Sc<sub>3</sub>Ga<sub>5</sub>BAl<sub>3</sub>N<sub>12</sub> (space group P31m, No. 157) (-1% biaxial strain in the (10-10) plane) was studied in r2SCAN, where its unit-cell edge length c equals 10.21 Å, its mass density equals 4.597 g/cc, its mean nearest-neighbor separation equals 1.864 Å, its minimum first-shell coordination distance d<sub>min</sub> of Ga equals 1.898 Å, its longest center-to-vertex distance in the Ga coordination polyhedron equals 2.052 Å and its lattice strain perpendicular to the (10-10) planes equals 0.764 %.

Within SCAN, CdMnTe<sub>2</sub> (space group Cm, No. 8) is found to have a net magnetic moment μ of 0.00 μB/atom.

Within LDA, 2H graphite (C) (+1% biaxial strain in the (0001) plane) is found to have a total energy per atom referenced to zero strain of 6.376 meV per atom and a mean in-plane stress σ<sub>∥</sub> (positive = tensile) of 12.38 GPa.

Within rev-vdW-DF2, AlBN2 (space group Pmm2) (at 1.5 GPa) (remark: doubtful) is found to have a hole effective mass (harmonic mean over directions) of 1.085 m_e.

Within PBE, cubic BaTiO3 (space group Pm-3m) (+2% biaxial strain in the (111) plane, other dimensions held) is found to have an electron effective mass of 0.62 m_e. When unstrained BaTiO3 (phase not stated) is measured, the electron mass is 10 m_e (smallest effective mass, slightly oxygen-deficient).

Within PBEsol, ZnSiBi2 (space group P4/mmm) is found to have a lowest zone-center optical phonon frequency (negative if imaginary) of 37.40 cm-1.

Within PBEsol, chalcopyrite ZnSiAs<sub>2</sub> (space group I-42d, No. 122) is found to have a G<sub>H</sub> of 44.28 GPa, an isotropic Young's modulus in the Voigt–Reuss–Hill (VRH) scheme of 111.1 GPa, an elastic stiffness c11 of 116.7 GPa, an elastic stiffness c12 of 53.28 GPa and an elastic stiffness c13 of 55.98 GPa.

LaB2O4Cl (space group P-1) (at 12 GPa) was studied in LDA, where its theoretical energy gap equals 4.99 eV.

Within PBE, HfZr<sub>2</sub>C<sub>3</sub> (space group P-3m1, No. 164) (on the lattice of HfTa2C3) is found to have a DOS within ~0.2 eV of E<sub>F</sub> of 0.138 states/eV per atom, an isotropically averaged Drude plasma energy of 3.356 eV, an unscreened plasma energy in the basal plane of 3.331 eV, a free-carrier plasma energy in the c direction of 3.406 eV, a direction-averaged ρλ of 29.20 10⁻¹⁶ Ω m² and an ab-plane ρ × λ of 29.73 10⁻¹⁶ Ω m².

Within PBEsol, NiAs-type TiS is found to have a DOS within ~0.2 eV of E<sub>F</sub> of 0.548 states/eV per atom, a mean Fermi speed of 2.666 10⁵ m/s and a total energy with respect to the R-3m structure of -101.2 meV per atom.

InAl5N6 (space group Cm) (-0.5% uniaxial strain along [100]) was studied in PBEsol, where its longest center-to-vertex distance in the N coordination polyhedron equals 2.143 Å and its average transverse strain equals 0.135 %.

Within PBE+D3(BJ), ordered WS<sub>1.75</sub>Se<sub>0.25</sub> (space group P3m1, No. 156) is found to have an electron effective mass of 0.54 m_e.

Ti<sub>6</sub>AlSiC<sub>4</sub> (space group P-6m2, No. 187) (-1% uniaxial strain along [11-20]) was studied in PBE, where its atomic volume equals 12.3 A^3/atom.

Co<sub>5</sub>Pd<sub>2</sub> (space group C2/m, No. 12) (+3% biaxial strain in the (100) plane) was studied in LDA (VWN), where its net magnetic moment μ equals 1.30 μB/atom.

Within PBE, ordered Ga<sub>0.2</sub>Al<sub>0.8</sub>P<sub>0.2</sub>As<sub>0.8</sub> (space group R3m, No. 160) (remark: without LO-TO splitting) is found to have a top zone-centre optical mode of 424 cm-1.

Within PBE0@PBE, CdGeBr6 (space group R3) (on the lattice of CdSnBr6) is found to have a theoretical direct band gap of 3.153 eV.